First-principles data

When a surface Co atom (bonded to 9 Co, and to 2 C of the adsorbate; 0.2 Å above the adsorbate-free surface's top heavy atom) beside the adsorbed product of the step ZnEt* → Zn* + Et* (earlier: ZnEt2 dissociates at its bond to Et) on bare Co(0001) slab (coverage 1.19 per nm²) is calculated with r²SCAN ΔSCF on r²SCAN+rVV10 geometries (remark: its lab check passed, but had no case like this; the product may have lower forms; about the mean of a spin-split line), the Co 2p3/2 core-level shift with respect to the substrate line is -0.04 eV, the Co 2p3/2 initial-state shift vs. the substrate line is -0.13 eV and the ΔBE_final(Co 2p3/2) vs. substrate peak is 0.09 eV.